Nb8Ta3AlMo4 (space group Pm-3m) / PBEsol (remark: doubtful) / energy of mixing from Nb2AlMo and Nb2TaMo in the Fm-3m structure -17.19 meV/atom